| crystal | symmetry | case | functional | remark | Δρ_⊥/ρ_0 (orbital, averaged over three axes, Bλ = 100 T·nm) [%] | Δρ_⊥/ρ_0 (orbital, averaged over three axes, Bλ = 1000 T·nm) [%] | orbital Δρ/ρ (B ∥ I, three-axis average, Bℓ = 100 T nm) [%] | orbital Δρ/ρ (B ∥ I, three-axis average, Bℓ = 1000 T nm) [%] |
|---|---|---|---|---|---|---|---|---|
| NiBi2 | C2/m | r²SCAN geometry, b < c < a setting | PBEsol + Boltzmann transport with a constant mean free path | not checked against measurements | 2.2 | 60 | 1.1 | 27 |
| SrIn4 | I4/mmm | r2SCAN-relaxed structure | PBEsol + Boltzmann transport with a constant mean free path | not checked against measurements | 6.2 | 100 | 3.1 | 34 |